Simulation summary

formula, symmetry, functional, result
Ba2SnBiSb, Pmmn, r2SCAN+rVV10, calculated VBM–CBM gap 0.00 eV
ordered La₄Sb₂.₅As₀.₅, #82, r2SCAN+rVV10, elastic constant C11 117 GPa; elastic constant C12 39.6 GPa; elastic constant C13 30.7 GPa; elastic constant C33 107 GPa; elastic constant C44 23.8 GPa; elastic constant C66 26.2 GPa
CH₄FrN₃, #62, r2SCAN+SOC, spin-orbit-induced spin splitting in the valence band 0.00 meV; valence-band spin-splitting coefficient α 0.00 eV Å; spin-orbit-induced spin splitting in the conduction band 0.00 meV; spin-splitting coefficient α_CB 0.00 eV Å
YAsO₃, #148, r2SCAN+rVV10, hole eff. mass (ab plane) 6.7 m0; hole effective mass along the c axis 8.7 m0